At the HSE06 ΔSCF on r²SCAN+rVV10 geometries level, a surface F atom (bonded to Si; level with the surface's top heavy atom; one of 9 alike) of (111) face of silicon whose topmost atoms each carry a single fluorine atom (remark: an idealized termination) shows a core-level F 1s binding energy (from the vacuum level, calibrated to one measured line) of 691.82 eV.
According to ωB97X-D3(BJ), gaseous GaCl3(NCMe) (name: (acetonitrile)trichlorogallium) has a Ga-Cl distance (center to ligand) of 2.144 Å, a Ga-N distance of 2.072 Å, a Cl-Ga-Cl angle of 117 degrees and a Cl-Ga-N angle of 101 degrees.
At the HSE06-D3(BJ)//r²SCAN+rVV10 level, the etch step (*C)3Si(OH) + HF(g) + H2O(g) → (*C)2SiF(OH) + *CH + H2O(g) (HF breaking the Si-C back bond, with H2O as the proton's relay) on 4H-SiC(0001) slab with one OH adsorbed on each top-layer Si atom (simulation cell of 0.98 nm²) (remark: not checked against measurements; on the hexagonally stacked one of this polytype's two terraces) shows a co-adsorption energy of both molecules before reaction (negative if bound) of -0.95 eV, a reaction energy (from the separated reactants to the separated products) of 1.76 eV, a reaction energy (from the separated reactants to the separated products, at the best site found) of 1.55 eV and a reaction energy (from the separated reactants to the adsorbed products, before desorption) of 1.35 eV.
At the RPBE + transition-state theory with r²SCAN vibrations level, interstitial Si in TiSi2 in Fddd (with a the shortest axis and c the longest) (remark: the same calculation in r2SCAN missed its lab check on diffusion in compounds) shows a log10 of the defect's own diffusion coefficient in cm²/s at 300 °C (along c) of -5.1.